* Ir2 Y2 Zr3 (space group C2/m, monoclinic): r²SCAN closest Zr–Ir contact distance 2.67 Å, closest Y–Ir contact distance 3.04 Å
* Al1 O6 Pb1 Pu1 (space group P-31c, trigonal): r2SCAN shifted to the HSE06 gap n(E ⊥ c) at 589 nm 2.71, real part of the refractive index for E ∥ c at 589 nm 2.70
* Al1 I3 O9 (space group P6₃, hexagonal): r²SCAN E above hull 0.0 meV/atom, cohesive energy (E_coh) 3.40 eV per atom, calculated density 4.95 g/cm^3, spin-orbit-corrected formation energy per atom -0.849 eV per atom
* Ag2 Cl6 Mg1 Pb1 (space group R3, rhombohedral): r2SCAN shifted to the HSE06 gap+SOC absorption threshold for vertical transitions at α = 1 μm⁻¹ 3.98 eV, calculated absorption onset energy minus bandgap 0.11 eV, absorption threshold for vertical transitions at α = 10 μm⁻¹ 4.37 eV, α at 589 nm (direct transitions only) 0.00 per μm, ideal solar cell efficiency η (thickness L = 0.5 μm, direct absorption) 0.0 %
* DyZnGa (space group P63/mmc): r²SCAN product of resistivity and electron mean free path along the least favourable axis 36.8 ×10⁻¹⁶ Ω m²
* Cu1 Fe2 Rh9 (space group P4/mmm, tetragonal): r²SCAN average net Bader charge per Fe atom 0.80 e, average net Bader charge per Rh atom -0.21 e, average net Bader charge per Cu atom 0.26 e
* C1 Co1 Na3 O7 P1 (space group P2₁, monoclinic): r2SCAN+U 3d orbital population per Co atom (occupied states) 7.2, mean energy of the filled cobalt 3d states measured from the valence band edge -2.32 eV, 2p orbital population per C atom (occupied states) 1.4, mean energy of the filled carbon 2p states measured from the valence band edge -6.44 eV, 3p orbital population per P atom (occupied states) 1.1, mean energy of the filled phosphorus 3p states measured from the valence band edge -5.50 eV
* Ti5NbSn3 (space group P63/mcm), 119Sn Mössbauer spectrum: r²SCAN tin isomer shift referenced to SnO₂ or CaSnO₃ 1.59 mm/s